DFT results

Compound & Space group & Functional & Compression modulus [GPa] \\
\hline
YVNi & P4/nmm & r2SCAN & 90 \\
ZrTa₂N₂ & No. 194 & PBEsol & 285 \\
Sc₂(SeO₃)₃ & No. 160 & r2SCAN+rVV10 & 45 \\
Cu₂FeGaRh₂O₇ & No. 160 & r2SCAN+U+rVV10 & 195 \\
Zr₂VO₅ & No. 9 & r2SCAN+U & 160 \\
L10 CoNi & - & r2SCAN & 224 \\
SrB2O3(OH)2 & Cm & r2SCAN+rVV10 & 102 \\
Cd17Br32 & R-3m & r2SCAN+rVV10 & 23 \\